compound; system; method; remark; stable charge state throughout the Si band gap [e]
interstitial O near the interfaces of the HfO2/SiO2 stack on Si(110); d = 0.4 Å into Si from interface 1, upper SiO2/Si(110) face, 2-fold Si coordination for q = 0, 2-fold for q = -2; HSE; "one site in one model; shallow levels aren't counted"; 0.00
regular Si-Si bond with added H and OH near the interface of SiO2 on Si(001); within non-crystalline SiO2, 0.2 Å from interface no. 2; r²SCAN; "one site in one model; shallow levels aren't counted; a lower structure may be missing; its depth differs with its charge"; 0.00
Si dangling bond with N_2O back-bonds and its Si swapped for Al, in the interface region of Si4O5N2 on a Si(001) substrate; within non-crystalline Si4O5N2, 1.9 Å from interface no. 1; HISS; "one site in one model; shallow levels aren't counted"; 0.00
Si on Hf's site near the interface of HfO2 on Si(001); HfO2 on the top face of Si(001), site bonded to 8 O in the amorphous HfO2, 3.6 Å from interface 1; TASK; "one site in one model; shallow levels aren't counted; includes a wider rearrangement of the stack"; 0.00
interstitial H near the Si(001)/Al2O3 interface; 6.3 Å into the amorphous Al2O3 from interface 1, the upper (001) face of Si against Al2O3, bonded to 1 O at charge +1, bonded to 2 Al at charge -1; HISS; "one site in one model; shallow levels aren't counted; includes a wider rearrangement of the stack"; 1